First-principles data

| formula | system | theory | remark | change in energy with doping of the lowest level arising from valence band edge splitting [eV] | share of the valence-band-edge spectral weight in the lowest split level [%] | doping-induced shift of the second-lowest VBM-derived level [eV] | spectral weight of the second-lowest VBM-derived level [%] |
|---|---|---|---|---|---|---|---|
| AlP (F-43m) with Zn on 6.25% of the Al sites (1.5×10²¹ cm⁻³) | periodic array of neutral dopants, at the undoped r2SCAN lattice, no spin-orbit coupling | DFT (r2SCAN) | not checked against measurements | -0.546 | 9 | 0.190 | 89 |